First-principles data

compound & symmetry & system & method & remark & result \\
\hline
CeCu2Si2 & - & (100)-cut slab, approx. thickness 8 Å, La instead of the outermost Ce & HSE12s & - & calculated band gap 0.00 eV \\
tetragonal Hf2CuGa2 & P4/mbm & (100) facet, thickness t = 6.3 Å & r2SCAN meta-GGA & - & mean distance to the nearest neighbour 2.579 Å; distance between the film's outermost nuclei 5.300 Å; shortest distance between two atoms 2.429 Å \\
rhombohedral In2Ga3AlN6 & R3 & P on the N site (site 4 of 4), 1 out of 12 & r2SCAN meta-GGA & - & lattice constant a 5.801 Å; lattice constant c 16.24 Å; mean distance from the doped site to its 4 nearest neighbours 2.300 Å; change in volume per atom 4.796 % \\
tetragonal Ti2TaNbAl11Hg & P4/mmm & - & r2SCAN meta-GGA & - & density of states within about 0.4 eV of the Fermi level 0.399 states/eV per atom \\
hexagonal Li2IrSi3 & P63/mmc & (10-10) facet, thickness t = 4.3 Å & vdW-DF2 & doubtful & density of states within about 0.2 eV of the Fermi level 0.408 states/eV per atom \\
monoclinic Ag4Au4Ga2Sb & C2/m & - & HSE06 hybrid DFT & doubtful: the cell and its end members may not have kept one structure & energy of mixing from Au8Ga2Sb and Ag8Ga2Sb in the C2/m structure -38.66 meV/atom \\
tetragonal CsClF & I4/mmm & (110) facet, thickness t = 6.0 Å & HSE06 hybrid DFT & - & electron affinity 2.05 eV \\
cubic UV2 & Fd-3m & neutral U vacancy, supercell of 24 atoms & TPSS & doubtful: the average over energy may be far from the value at the Fermi level itself, and can even change the other way & density of states within about 0.4 eV of the Fermi level 1.940 states/eV per atom \\
monoclinic Rb2SrSn2S4 & C2/m & - & HSE06 hybrid DFT & - & formation energy -1.14 eV per atom \\
rhombohedral Ca3Au4Sn & R-3m & - & optB88-vdW & - & density of states within about 0.4 eV of the Fermi level 0.403 states/eV per atom \\
orthorhombic MgZr3N & Pmmm & S on the N site, 1 out of 6 & r2SCAN meta-GGA & - & lattice constant a 3.368 Å; lattice constant b 4.509 Å; lattice constant c 6.488 Å; mean distance from the doped site to its 6 nearest neighbours 2.433 Å; change in volume per atom 3.020 % \\
hexagonal ordered Ba0.5Sr0.5Au2 & P6/mmm & - & HSE06 hybrid DFT & - & density of states within about 0.2 eV of the Fermi level 0.287 states/eV per atom \\